[HSE06 hybrid DFT] wurtzite AlN [P63mc], O on N's site next to Y on Al's site: (1+/1-) defect level above the top of the valence band = 5.01 eV, (1+/1-) defect level below the bottom of the conduction band = 0.59 eV
[CCSD(T) embedded in RPA+] zircon-type HfSiO₄, interstitial N (Nᵢ) diffusion, charge state +3 (remark: this method missed its lab check): 3D migration barrier = 2.56 eV
[r2SCAN+rVV10 with HSE06 band edges] rhombohedral CdIn₄As₄S [R3m, rhombohedral], Co_In, 3a (0, 0, 0.2): (0/1-) defect level above the top of the valence band = 0.14 eV, (0/1-) defect level below the bottom of the conduction band = 0.33 eV
[r2SCAN meta-GGA] orthorhombic Sc₃RhC₄ [Immm, orthorhombic], (1 0 0) facet, Sc₃RhC₄ termination above Sc₃RhC₄: γ_surf = 2.2 J/m^2
[r2SCAN+rVV10] orthorhombic Sr₃AlP₃ [Cmce, orthorhombic], small hole polaron (remark: no self-trapped carrier was found): E_trap = 0.00 eV
[r2SCAN meta-GGA] monoclinic HfZrO₄ [Pc, monoclinic], F_O-V_Hf associate, compositionally ordered alloy (remark: F_O–v_Hf(+1) can rearrange into a lower defect; the host may rearrange around F_O–v_Hf(+1); F_O–v_Hf can rearrange into a lower defect; v_Hf(0) can rearrange into a lower defect; the host may rearrange around v_Hf(0); v_Hf can rearrange into a lower defect): binding energy for (F_O–V_Hf)¹⁺ formed from F_O¹⁺ + V_Hf⁰ (positive = bound) = 0.53 eV
[HSE06 hybrid DFT] m-HfO₂, Sc_Hf-Fᵢ associate (remark: the host may rearrange around Sc_Hf–F_i(-1); Sc_Hf–F_i can rearrange into a lower defect; the host may rearrange around F_i(0); F_i can rearrange into a lower defect): binding energy for (Sc_Hf–Fᵢ)¹⁻ formed from Sc_Hf¹⁻ + Fᵢ⁰ (positive = bound) = 0.22 eV
[r2SCAN meta-GGA] orthorhombic KNd₂CuS₄ [Cmcm, orthorhombic], (1 0 0) facet, KNd₂CuS₄ termination above KNd₂CuS₄, from the bulk band edges (remark: 4f levels left out): E_vac − E_CBM = 3.4 eV
[r2SCAN meta-GGA] spinel MgSc₂Se₄, (1 0 0) facet, half a plane of Mg termination above 2 Se: mean surface excess energy per unit area = 0.51 J/m^2, mean direction-averaged surface stress (tensile positive) = 1.2 N/m
[r2SCAN+rVV10] monoclinic Yb₂GeSe₄ [P2₁/m, monoclinic], (2 0 1̄) facet, Yb termination above 4 Se: mean in-plane tensile surface stress = -0.1 N/m
[r2SCAN meta-GGA] Nb0.75Ti2.25Se4 [P63/m], random alloy: energy of mixing = 10.5 meV/atom, mixing enthalpy interaction parameter = 0.130 eV per shared site, mass density = 5.36 g cm⁻³, excess volume relative to Vegard's law = -0.1 %
[r2SCAN with HSE06 band edges] GeIrSe [P21], Br on Se's site, site 2a at 0.34 0.26 0.94, in the growth that favours it most: defect formation energy at mid-gap = 1.53 eV
[r2SCAN meta-GGA] orthorhombic Ho₃GaO₆ [Cmc2₁, orthorhombic], (0 1 0) facet, 2 O termination above O: γ_surf = 1.9 J/m^2
[r2SCAN+rVV10 with HSE06 band edges] orthorhombic SiP, V_P, Wyckoff position 4a at (0, 0.11, 0.35), chemical potentials most favourable to the defect: defect formation energy at mid-gap = 2.31 eV
[r2SCAN+rVV10 with HSE06 band edges] orthorhombic BPS₄ [I222, orthorhombic], Ge_B, at the defect's most favorable μ limit: charge-state +1 formation energy (E_F at the VB maximum) = -0.19 eV, charge-state 0 formation energy (E_F at the VB maximum) = 1.48 eV, charge-state -1 formation energy (E_F at the VB maximum) = 3.40 eV
[r2SCAN meta-GGA] orthorhombic Sr₃Zn₃In [Cmcm, orthorhombic], (0 0 1) facet, SrZn termination above Sr: work function Φ = 2.7 eV
[r2SCAN meta-GGA] orthorhombic LaYO₃ [Ibca, orthorhombic], (1 0 1) facet, YO₂ termination above O, from the bulk band edges: E_vac − E_CBM = 0.5 eV
[RPA+ on HSE06's orbitals] zinc-blende BAs, interstitial Ta (Taᵢ) diffusion, charge state 0, unpaired electrons: 1 (remark: this method missed its lab check): 3D migration barrier = 3.18 eV
[HSE06 hybrid DFT] tetragonal MgZnSi₂As₄ [I4̄, tetragonal], (0 0 1) facet, half a plane of MgSi termination above 2 As, from the bulk band edges: E_vac − E_CBM = 2.9 eV
[r2SCAN+rVV10 with HSE06 band edges] shcherbinaite (V₂O₅), Mo_V (remark: further charges may be stable): 0–0 transition energy for hole capture starting from charge state 0 = 2.67 eV, lattice relaxation energy for hole capture by the 0 charge state = 0.48 eV, average phonon energy ⟨ħω⟩ for hole trapping at a defect of charge 0 = 89 meV, lower bound on the Huang–Rhys factor S for hole capture in charge state 0 = 5.5, classical hole capture barrier (q = 0) = 2.48 eV, free-to-bound emission peak (radiative hole capture, initial q = 0) = 2.19 eV
[r2SCAN+rVV10 with HSE06 band edges] monoclinic AgInTeSe [Cc, monoclinic], V_Ag, at the defect's most favorable μ limit: charge-state 0 formation energy (E_F at the VB maximum) = 0.74 eV, charge-state -1 formation energy (E_F at the VB maximum) = 0.78 eV
[r2SCAN+rVV10] trigonal Sr₃Se₂S [P3̄m1, trigonal], (101̄0) facet, Sr (out of SrSe) termination above Se (out of SrSe) and SrS: γ_surf = 1.1 J/m^2
[r2SCAN+rVV10] tetragonal MgCdZn₂Te₄ [I4̄2m, tetragonal], self-trapped electron polaron (remark: no self-trapped carrier was found): E_trap = 0.00 eV
[r2SCAN meta-GGA] orthorhombic YbPdIn₂ [Cmcm, orthorhombic], (1 0 0) facet, YbPdIn₂ termination above YbPdIn₂: work function Φ = 3.9 eV